Simulation summary

With PET-OMAD-S (machine-learned potential), we obtain for YScV2O8 (I-4) a bulk modulus of 158 GPa. With Stillinger-Weber (force field), we obtain for Cd2HgZnSe4 (R3m, no. 160) a bulk modulus of 56 GPa. Calculations on Na2CuRhCl6 (R3) with DFT-PBEsol yield a bulk modulus of 19 GPa. Calculations on Sr2Ag3AuAl6 (P-6m2, no. 187) with hybrid DFT (HSE06) yield a bulk modulus of 73 GPa. With DFT-PBEsol, we obtain for MgGa2HfO6 (R3, no. 146) a bulk modulus of 180 GPa. With DFT-PBEsol, we obtain for Eu4SSe2Te (Cmmm, no. 65) a bulk modulus of 49 GPa. Calculations on In5Al2As5Bi2 (R3m, no. 160) with PET-MAD-S 1.6 (machine-learned potential) yield a bulk modulus of 52 GPa. Calculations on Ge4SnSSe4 (R3m, no. 160) with PET-MAD-S 1.6 (machine-learned potential) (remark: doubtful: it relaxed to a cell whose proportions differ from the given one's by over 8%) yield a bulk modulus of 29 GPa. Calculations on Pd5Pb (R32) with DFT-PBEsol yield a bulk modulus of 174 GPa. Calculations on K2I3Cl (P-1) with DFT (r2SCAN) yield a bulk modulus of 9 GPa. Calculations on Ba2Cd2O2SeTe (P3m1) with SevenNet-0 (machine-learned potential) yield a bulk modulus of 47 GPa. Calculations on SrMg2Au (Cmcm, no. 63) with DFT-PBEsol yield a bulk modulus of 40 GPa. With SG4, we obtain for hR24-WB3 (R-3m) a bulk modulus of 304 GPa. Calculations on Pt2PdSn (P4/mmm, no. 123) with DFT-PBEsol yield a bulk modulus of 214 GPa. With DFT-PBEsol, we obtain for Ba2MgSe2I2 (I4/mmm, no. 139) a bulk modulus of 33 GPa. With DFT-PBEsol, we obtain for K2In2As2O (C2/m, no. 12) a bulk modulus of 29 GPa.